{"formula": "Ti3Tl4F13", "sg": "I-4m2, no. 119", "xc": "r²SCAN+U", "energy of formation [eV/atom]": -2.98}
{"formula": "Ca3PBr3", "sg": "Pm-3m, no. 221", "xc": "r²SCAN+rVV10", "energy of formation [eV/atom]": -2.03}
{"formula": "ThCl2F2", "sg": "C2/m", "xc": "r²SCAN", "energy of formation [eV/atom]": -3.47}
{"formula": "TiCrB2", "sg": "Pmc21", "xc": "r²SCAN", "energy of formation [eV/atom]": -0.71}
{"formula": "FeAlO4H2", "sg": "Fdd2, no. 43", "xc": "r²SCAN+rVV10", "energy of formation [eV/atom]": -1.97}
{"formula": "Pt3LiO4", "sg": "P-43n, no. 218", "case": "NSP calculation", "xc": "r²SCAN", "energy of formation [eV/atom]": -0.93}
{"formula": "Ga4Hg2Y3", "sg": "P-62m, no. 189", "xc": "r²SCAN", "energy of formation [eV/atom]": -0.63}
{"formula": "CrMnNaI6", "sg": "R3, no. 146", "xc": "r²SCAN", "energy of formation [eV/atom]": -0.79}
{"formula": "KP5", "sg": "Imm2, no. 44", "xc": "r²SCAN", "energy of formation [eV/atom]": -0.20}
{"formula": "NaSrN", "sg": "P42/mmc", "xc": "r²SCAN", "energy of formation [eV/atom]": -0.21}
{"formula": "Zn2GeSe4", "sg": "Fd-3m", "xc": "r²SCAN", "energy of formation [eV/atom]": -0.39}
{"formula": "HgAg2SiPo4", "sg": "I-4, no. 82", "xc": "r²SCAN+rVV10", "energy of formation [eV/atom]": 0.09}
{"formula": "Zr2SF", "sg": "P6_3/mmc, no. 194", "xc": "PBE", "energy of formation [eV/atom]": -1.51}
{"formula": "NiKI4", "sg": "I4_1/a, no. 88", "xc": "r²SCAN+rVV10", "energy of formation [eV/atom]": -0.58}
{"formula": "ULi4O5", "sg": "I4/m, no. 87", "lab value": "formation enthalpy = -2639.4 kJ/mol (298.15 K, solution calorimetry)", "xc": "PBEsol", "energy of formation [eV/atom]": -2.56}
{"formula": "Rb2CrBr4", "sg": "P4/mmm", "xc": "r²SCAN+rVV10", "energy of formation [eV/atom]": -1.55}
{"formula": "Co2MnTa", "sg": "P4/mmm, no. 123", "xc": "r²SCAN", "energy of formation [eV/atom]": -0.24}
{"formula": "UO", "sg": "R-3m, no. 166", "xc": "r²SCAN", "energy of formation [eV/atom]": -2.56}
{"formula": "NbLi3O4", "sg": "I-42m, no. 121", "case": "NSP calculation", "xc": "r²SCAN", "energy of formation [eV/atom]": -2.58}
{"formula": "Ga3Mn5Y4", "sg": "C2/m, no. 12", "xc": "r²SCAN+rVV10", "energy of formation [eV/atom]": -0.36}
{"formula": "GdPtCu4", "sg": "F-43m", "xc": "r²SCAN+rVV10", "energy of formation [eV/atom]": -0.39}
{"formula": "AuCs2Sb", "sg": "Cmcm, no. 63", "xc": "PBE", "energy of formation [eV/atom]": -0.52}
{"formula": "BeLiP", "sg": "P4/nmm, no. 129", "xc": "r²SCAN", "energy of formation [eV/atom]": -0.67}
{"formula": "GaAuCl5", "sg": "C222, no. 21", "case": "NSP calculation", "xc": "r²SCAN+D4", "energy of formation [eV/atom]": -0.85}